Calculated properties

## K2NiF4-type ZrBa2O4, O-site Ge (next to 1 Zr), 1/20 substitution
TM results
remark: doubtful: it includes the strain energy of another functional's geometry
ΔE_sub: 8.0 eV

## CuPt2Y (No. 123), Pt-site Ag, 1/16 substitution
r²SCAN results
remark: doubtful
ΔE_sub: 1.8 eV